crystal & symmetry & system & functional & calculated band-gap energy [eV] \\
\hline
Pt5W & P-62m & P = 1.5 GPa & HSE12s & 0.00 \\
Cd3SSe3Sn & R3m & - & rev-vdW-DF2 & 0.00 \\
BeSeTe4Zn4 & Imm2 & - & hybrid DFT (HSE06) & 2.30 \\
BaGeAs2O8 & C2/m & -3% biaxial strain in the (001) plane & GW (G0W0 from r2SCAN) & 6.14 \\
AsLa4PSb2 & P2/m & -0.5% uniaxial strain parallel to [001] & HISS+SOC & 0.00 \\
BeP4PbSnZn & I-4 & - & hybrid DFT (HSE06) & 0.95 \\
Au2CaLi2Y & Cm & - & hybrid DFT (HSE06) & 0.00 \\
B2AsSb & P-4m2 & -2.25% uniaxial strain along [001], other dimensions held & DD-r2SCANH & 1.18 \\